When interstitial Rh in wurtzite GaN [P63mc] (charge +2, spin 1/2, about Cs symmetry, nucleus: Rh with 6 N at 2.15 to 2.41 Å and 6 Ga at 2.29 to 2.72 Å, part of the defect and with the most spin) is calculated with r²SCAN on HSE06 geometries (remark: transition-metal guests' couplings missed their lab check; the orbital term is left out, and may be large), the A_iso(¹⁰³Rh) is 46.9 MHz and the anisotropic ¹⁰³Rh hyperfine constant b (A∥ = a + 2b) is -19.4 MHz.

When Rh on Hf's site in HfZrO4 [Pc] (polar orthorhombic phase, Hf and Zr in alternate (001) planes, charge -2, spin 1/2, about C1 symmetry, nucleus: Rh with 5 O at 2.08 to 2.26 Å, part of the defect and with the most spin) is calculated with r²SCAN on HSE06 geometries (remark: transition-metal guests' couplings missed their lab check; the orbital term is left out, and may be large), the A_iso(¹⁰³Rh) is 17.9 MHz and the anisotropic ¹⁰³Rh hyperfine constant b (A∥ = a + 2b) is -21.4 MHz.